Crystal  Space group  System  Functional  Remark  Result
Fr2MoOCl5  I4mm  neutral Mo interstitial, 36-atom cell  HSE06+SOC  -  M_tot per cell 7.98 μ_B; maximum spin magnetic moment on a single atom 2.998 μ_B; largest magnitude of the atomic orbital moment μL 0.043 μ_B
trigonal HgZn₃Se₃Te  P3m1  bismuth-on-tellurium substitution, substituted fraction x = 1/4  AM05  doubtful: the moment doesn't fit the electron count, so bands are partly filled on this k-mesh  M_tot per cell 0.664 μ_B; maximum spin magnetic moment on a single atom 0.127 μ_B
monoclinic CuI₂O₆  P2₁/m  neutral interstitial copper, 36-atom supercell  mBEEF  -  M_tot per cell 3 μ_B; maximum spin magnetic moment on a single atom 0.580 μ_B
Sc4C3  I-43d  Br substituting for C, 1 in 12  SCAN  doubtful: a missing or small moment may come from starting with too little spin, or none  M_tot per cell 0.000 μ_B; maximum spin magnetic moment on a single atom 0.000 μ_B
GeCu2O4  C2/c  Au substituting for Cu, 1 in 8  SCAN+rVV10  doubtful: the moment doesn't fit the electron count, so bands are partly filled on this k-mesh  M_tot per cell 0.906 μ_B; maximum spin magnetic moment on a single atom 0.668 μ_B
ScOI  -  fluorine-on-oxygen substitution (site 2 of 2) in a sheet, substituted fraction x = 1/8  r2SCAN  doubtful: the moment doesn't fit the electron count, so bands are partly filled on this k-mesh  M_tot per cell 0.778 μ_B; maximum spin magnetic moment on a single atom 0.135 μ_B
Lu2Si2O7  C2/m  Bi substituting for Si, 1 in 8  WC  -  M_tot per cell 1 μ_B; maximum spin magnetic moment on a single atom 0.332 μ_B
rock-salt SnSe  Fm-3m  cobalt-on-tin substitution, x_Co = 3.7%  AK13  doubtful: the moment doesn't fit the electron count, so bands are partly filled on this k-mesh  M_tot per cell 1.998 μ_B; maximum spin magnetic moment on a single atom 1.889 μ_B